Computed values

According to optPBE-vdW, MgRh4Ge6 (I-42m) has a calculated energy band gap of 0.00 eV. At the HSE06 level, the (11-20) surface of Y2PTe (P63/mmc) (10.1 Å film) shows a calculated energy band gap of 0.00 eV. According to PBEsol, monoclinic Ga2 Se3 Te1 Zn1 (C2) has a calculated energy band gap of 0.91 eV. At the HSE06 level, cubic Co1 Ni1 Zn1 Zr1 (F-43m) shows a calculated energy band gap of 0.00 eV. According to HISS, monoclinic Mo4 Ta2 Ti1 W2 (C2/m) has a calculated energy band gap of 0.00 eV. At the PBEsol+DMFT level, Ta6FeIr (Pm-3) shows a calculated energy band gap of 0.00 eV. At the HSE06 level, tetragonal ordered Ta2W2.5Mo0.5 (P4/mmm) shows a calculated energy band gap of 0.00 eV. According to HSE06, monoclinic ordered HfTe0.75Se0.25 (C2) has a calculated energy band gap of 0.00 eV. According to r²SCAN+rVV10, trigonal Ir2 Ni1 Ru3 (P3m1) has a calculated energy band gap of 0.00 eV. According to r²SCAN+SOC, the (110) surface of tetragonal In1 Pt1 Y2 (P4/mmm) (12.5 Å thick film) has a calculated energy band gap of 0.00 eV. At the SCAN level, cubic Pd2 Sn1 Zr1 (Fm-3m) shows a calculated energy band gap of 0.00 eV. According to r²SCAN+SOC, Mg8ScPt6 (R-3) has a calculated energy band gap of 0.00 eV.